Simulation summary

* NiIrCl6 in P-31c, #163: r2SCAN+rVV10 elongation of the equilibrium shape 1, flatness of the equilibrium shape 2.86, share of the equilibrium shape on its main form of face 52 %, mean surface energy of the equilibrium shape 0.26 J/m², formation energy of a 5 nm particle -0.807 eV per atom, sphericity of the equilibrium shape 0.79
* RbK2OCl in P4/mbm, #127: r2SCAN+rVV10 elongation of the equilibrium shape 1, flatness of the equilibrium shape 1.053, share of the equilibrium shape on its main form of face 26 %, mean surface energy of the equilibrium shape 0.33 J/m², formation energy of a 5 nm particle -1.528 eV per atom, sphericity of the equilibrium shape 0.92
* Sr2Pt2In in C2/c, #15: r2SCAN+rVV10 elongation of the equilibrium shape 1.03, flatness of the equilibrium shape 1.01, share of the equilibrium shape on its main form of face 16 %, mean surface energy of the equilibrium shape 1.00 J/m², formation energy of a 5 nm particle -0.702 eV per atom, sphericity of the equilibrium shape 0.96
* La2Si5 in Cmmm, #65: r2SCAN+rVV10 (remark: with most of the surface rearranged) elongation of the equilibrium shape 1.06, flatness of the equilibrium shape 1.028, mean surface energy of the equilibrium shape 0.89 J/m², formation energy of a 5 nm particle -0.251 eV per atom, sphericity of the equilibrium shape 0.94
* Pd2CdAl in P4/mmm, #123: DFT (r2SCAN) elongation of the equilibrium shape 1, flatness of the equilibrium shape 1.08, share of the equilibrium shape on its main form of face 43 %, mean surface energy of the equilibrium shape 1.293 J/m², formation energy of a 5 nm particle -0.564 eV per atom, sphericity of the equilibrium shape 0.94
* Y7Pt3 in P6_3mc, #186: DFT (r2SCAN) elongation of the equilibrium shape 1, flatness of the equilibrium shape 1.009, share of the equilibrium shape on its main form of face 28 %, mean surface energy of the equilibrium shape 1.10 J/m², formation energy of a 5 nm particle -0.658 eV per atom, sphericity of the equilibrium shape 0.98
* LaMnNi4 in P-6m2, #187: DFT (r2SCAN) elongation of the equilibrium shape 1.02, flatness of the equilibrium shape 1, share of the equilibrium shape on its main form of face 29 %, mean surface energy of the equilibrium shape 1.59 J/m², formation energy of a 5 nm particle -0.046 eV per atom, sphericity of the equilibrium shape 0.97
* Ga4SbAs3 in P-43m, #215: r2SCAN+rVV10 elongation of the equilibrium shape 1, flatness of the equilibrium shape 1, share of the equilibrium shape on its main form of face 91 %, mean surface energy of the equilibrium shape 0.782 J/m², formation energy of a 5 nm particle -0.201 eV per atom, sphericity of the equilibrium shape 0.92
* Ni2PdTe4 in Fd-3m: DFT (r2SCAN) (remark: with most of the surface rearranged) elongation of the equilibrium shape 1, flatness of the equilibrium shape 1, mean surface energy of the equilibrium shape 0.489 J/m², formation energy of a 5 nm particle -0.181 eV per atom, sphericity of the equilibrium shape 0.97
* BaSr4O5 in C2/m, #12: r2SCAN+U elongation of the equilibrium shape 1.01, flatness of the equilibrium shape 1, share of the equilibrium shape on its main form of face 67 %, mean surface energy of the equilibrium shape 0.55 J/m², formation energy of a 5 nm particle -2.897 eV per atom, sphericity of the equilibrium shape 0.806
* Ca4Fe9O17 in C2, #5: DFT (r2SCAN) elongation of the equilibrium shape 1.158, flatness of the equilibrium shape 1.03, share of the equilibrium shape on its main form of face 26 %, mean surface energy of the equilibrium shape 1.07 J/m², formation energy of a 5 nm particle -2.000 eV per atom, sphericity of the equilibrium shape 0.92
* LaHg5 in P-62m, #189: DFT (r2SCAN) elongation of the equilibrium shape 1.12, flatness of the equilibrium shape 1, share of the equilibrium shape on its main form of face 40 %, mean surface energy of the equilibrium shape 0.55 J/m², formation energy of a 5 nm particle -0.242 eV per atom, sphericity of the equilibrium shape 0.96
* Gd5Sb3 in P6_3/mcm, #193: r2SCAN+rVV10 elongation of the equilibrium shape 1, flatness of the equilibrium shape 1.13, share of the equilibrium shape on its main form of face 29 %, mean surface energy of the equilibrium shape 1.034 J/m², formation energy of a 5 nm particle -0.890 eV per atom, sphericity of the equilibrium shape 0.96
* Ag2ZnSiTe4 in I-4: r2SCAN+rVV10 elongation of the equilibrium shape 1.11, flatness of the equilibrium shape 1, share of the equilibrium shape on its main form of face 65 %, mean surface energy of the equilibrium shape 0.429 J/m², formation energy of a 5 nm particle -0.091 eV per atom, sphericity of the equilibrium shape 0.92
* Sc4SiSe3 in I4/mmm: r2SCAN+rVV10 elongation of the equilibrium shape 1.06, flatness of the equilibrium shape 1, mean surface energy of the equilibrium shape 0.81 J/m², formation energy of a 5 nm particle -1.496 eV per atom, sphericity of the equilibrium shape 0.82
* chalcopyrite MgSiP2: r2SCAN+rVV10 elongation of the equilibrium shape 1, flatness of the equilibrium shape 1.05, share of the equilibrium shape on its main form of face 56 %, mean surface energy of the equilibrium shape 1.05 J/m², formation energy of a 5 nm particle -0.339 eV per atom, sphericity of the equilibrium shape 0.916
* MgIn2N2 in R-3m, #166: r2SCAN+rVV10 elongation of the equilibrium shape 1.32, flatness of the equilibrium shape 1, share of the equilibrium shape on its main form of face 94 %, mean surface energy of the equilibrium shape 1.14 J/m², formation energy of a 5 nm particle -0.251 eV per atom, sphericity of the equilibrium shape 0.82
* La4IrTe3 in Cmmm: r2SCAN+rVV10 elongation of the equilibrium shape 1.04, flatness of the equilibrium shape 1.001, share of the equilibrium shape on its main form of face 63 %, mean surface energy of the equilibrium shape 0.67 J/m², formation energy of a 5 nm particle -1.367 eV per atom, sphericity of the equilibrium shape 0.84
* Ti4ZnN2 in Cmcm, #63: DFT (r2SCAN) elongation of the equilibrium shape 1.08, flatness of the equilibrium shape 1.067, share of the equilibrium shape on its main form of face 48 %, mean surface energy of the equilibrium shape 2.12 J/m², formation energy of a 5 nm particle -1.068 eV per atom, sphericity of the equilibrium shape 0.91
* Hf6Pb2Si in P-62m: DFT (r2SCAN) elongation of the equilibrium shape 1.16, flatness of the equilibrium shape 1, share of the equilibrium shape on its main form of face 41.2 %, mean surface energy of the equilibrium shape 1.76 J/m², formation energy of a 5 nm particle -0.096 eV per atom, sphericity of the equilibrium shape 0.96
* Sc2SbTe in R-3m, #166: r2SCAN+rVV10 elongation of the equilibrium shape 1, flatness of the equilibrium shape 1.01, share of the equilibrium shape on its main form of face 97 %, mean surface energy of the equilibrium shape 0.652 J/m², formation energy of a 5 nm particle -1.100 eV per atom, sphericity of the equilibrium shape 0.81
* ZrNbN in P4/nmm, #129: DFT (r2SCAN) elongation of the equilibrium shape 1, flatness of the equilibrium shape 1.05, share of the equilibrium shape on its main form of face 42 %, mean surface energy of the equilibrium shape 1.989 J/m², formation energy of a 5 nm particle -1.015 eV per atom, sphericity of the equilibrium shape 0.88
* Hg2CdTe3 in Cc, #9: r2SCAN+rVV10 elongation of the equilibrium shape 1, flatness of the equilibrium shape 1.028, share of the equilibrium shape on its main form of face 33 %, mean surface energy of the equilibrium shape 0.30 J/m², formation energy of a 5 nm particle -0.191 eV per atom, sphericity of the equilibrium shape 0.90
* anti-rutile Ti2N: r2SCAN+rVV10 elongation of the equilibrium shape 1.07, flatness of the equilibrium shape 1, share of the equilibrium shape on its main form of face 39 %, mean surface energy of the equilibrium shape 2.772 J/m², formation energy of a 5 nm particle -1.243 eV per atom, sphericity of the equilibrium shape 0.95